DFT results

formula & system & theory & remark & result \\
\hline
Al₂O₃ (amorphous, 7.2 surface OH per nm²) & C atom (in a molecule with no bond to the surface; bonded to H, 2 C and Ru; one of 5 alike) of intact adsorbed (2,4-dimethylpentadienyl)(ethylcyclopentadienyl)ruthenium, coverage 0.90 per nm² & PBEsol ΔSCF on r²SCAN+rVV10 geometries & its lab check passed, but had no case like this; one small patch, and a learned potential made the glass; the surface is metastable, as it has a lower form & core-level C 1s binding energy (from the vacuum level of the adsorbate-free surface, calibrated to one measured line) 289.70 eV \\
α-cristobalite SiO2(101) with 4.9 single silanols per nm² & C atom (in C6H13O3V; bonded to H, O and 2 C) of the adsorbed product of the step O-VO(OiPr)2* + H → O-VO(OiPr)(OCMe2)* + H2 (earlier: VO(OiPr)3 binds at O-H and loses OiPr as iPrOH), coverage 0.61 per nm² & r²SCAN ΔSCF on r²SCAN+rVV10 geometries & its lab check passed, but had no case like this; the product may have lower forms & core-level C 1s binding energy (from the vacuum level of the adsorbate-free surface, calibrated to one measured line) 291.50 eV \\
bare Mo(110) & C atom (bonded to 2 C and Co, and to Mo of the surface) of intact adsorbed dicobalt hexacarbonyl tert-butylacetylene, coverage 0.65 per nm² & r²SCAN ΔSCF on r²SCAN+rVV10 geometries & its lab check passed, but had no case like this; partly dissociated, with a bond stretched by over 18% & core-level C 1s binding energy (from the Fermi level, calibrated to one measured line) 283.38 eV \\
fluorinated anatase TiO2(101), with 5.2 terminal F and 5.2 bridging F per nm² & C atom (bonded to H and 2 C; one of 3 alike) of intact adsorbed pyridine, coverage 0.86 per nm² & HSE06 ΔSCF on r²SCAN+rVV10 geometries & its lab check passed, but had no case like this & core-level C 1s binding energy (from the vacuum level of the adsorbate-free surface, calibrated to one measured line) 291.63 eV \\
hydroxylated monoclinic HfO2(-111), with 2.3 terminal OH and 2.3 bridging OH per nm² & C atom (in C4H13N2OSn; bonded to 3 H and N; one of 4 alike) of the adsorbed product of the step O-Sn(NMe2)3* + H2O → O-Sn(NMe2)2(OH)* + HNMe2 (earlier: Sn(NMe2)4 binds at O-H and loses NMe2 as HNMe2), coverage 0.76 per nm² & HSE06 ΔSCF on r²SCAN+rVV10 geometries & its lab check passed, but had no case like this; the product may have lower forms & core-level C 1s binding energy (from the vacuum level of the adsorbate-free surface, calibrated to one measured line) 290.89 eV \\
adsorbate-free Ru(0001) & C atom (in C5O5W; bonded to O and W, and to 2 Ru of the surface) of the adsorbed product of the step W(CO)6 → W(CO)5* + CO*, coverage 0.99 per nm² & PBEsol ΔSCF on r²SCAN+rVV10 geometries & its lab check passed, but had no case like this; the product may have lower forms & core-level C 1s binding energy (from the Fermi level, calibrated to one measured line) 285.58 eV \\
OH/H-terminated Si(100)-(2×1) (one of each per dimer, all OH on the same side of the dimer row) & C atom (in C16H41HfN4; bonded to 3 H and C; one of 8 alike) of reacted Hf(NEt2)4 (turned into C16H41HfN4 (with H from the slab, on O)), coverage 0.42 per nm² & HSE06 ΔSCF on r²SCAN+rVV10 geometries & its lab check passed, but had no case like this; the surface is metastable, as it has a lower form; other products may be lower & core-level C 1s binding energy (from the vacuum level of the adsorbate-free surface, calibrated to one measured line) 289.58 eV \\